Computed values

LAK on r²SCAN geometries run on amorphous InGaZnO4, O atom (bonded to 3 Ga and 1 Zn; 3.44 Å from the defect) at interstitial H (charge -1; as H on metal; nearest metals Zn at 1.6 Å, Zn at 1.7 Å, In at 3.2 Å, In at 3.2 Å and Ga at 3.3 Å) (remark: such values missed their lab check; a learned potential made the glass; usually not the lowest form at this charge; the sign means little, as η is near 1) finished: ¹⁷O C_Q = -4.12 MHz